{"compound": "P in place of Mo at the coincidence heterointerface of tetragonal MoSi2(110) and Si-terminated zinc-blende (3C) SiC(111)", "system": "substituting at the most open Mo lattice site, areal density one solute per 0.71 nm², 4:9 cell matching, rotation angle 0.1°, SiC in-plane strains of -2% and -2.3%", "method": "r2SCAN", "remark": "not checked against measurements; an idealized interface, with no sites tried inside the SiC", "impurity segregation energy with respect to a substitutional lattice site in bulk MoSi2 (negative if bound) [eV]": -3.48}
{"compound": "substitutional S on the Si sublattice at the metastable tetragonal MoSi2(110)/O-terminated α-quartz SiO2(0001) coincidence interface", "system": "substituting at the most open Si lattice site, areal density one solute per 1.59 nm², 9:7 cell matching, rotation angle 19°, SiO2 in-plane strains of 4.4% and 4%", "method": "r2SCAN", "remark": "not checked against measurements; an idealized interface, with no sites tried inside the SiO2; the partner has distorted; the clean interface may be only metastable; the host has moments that may be an artifact", "impurity segregation energy with respect to a substitutional lattice site in bulk MoSi2 (negative if bound) [eV]": -2.49}